Simulation summary

Task: estimate the r2SCAN ΔSCF on r2SCAN+rVV10 geometries result for a C atom (bonded to 3 H and C; one of 8 alike) of intact adsorbed Hf(OiPr)4 on amorphous SiO2 with 4.1 OH per nm² (coverage 0.34 per nm²) (remark: its lab check passed, but had no case like this; one small patch, and a learned potential made the glass; the surface is metastable, as it has a lower form; at best metastable, as a reacted form is lower).
Answer: BE(C 1s) relative to E$_{vac}$ of the surface prior to adsorption (single-line experimental calibration) 289.96 eV

Q: What does PBEsol ΔSCF on r2SCAN+rVV10 geometries give for a C atom (bonded to 3 H and C; 0.6 Å above the adsorbate-free surface's top heavy atom; one of 2 alike) of intact adsorbed AlEt3 on F-terminated amorphous HfO$_2$ (6.7 F nm⁻²) (0.84 nm⁻² coverage) (remark: its lab check passed, but had no case like this; one small patch, and a learned potential made the glass; the surface is metastable, as it has a lower form)?
A: The BE(C 1s) relative to E$_{vac}$ of the surface prior to adsorption (single-line experimental calibration) is 289.87 eV.